- Al$_{2}$As$_{6}$In$_{5}$N (Imm2, #44): PET-OMAD-S+D3(BJ) (machine-learned potential) volume per atom 23.8 A^3/atom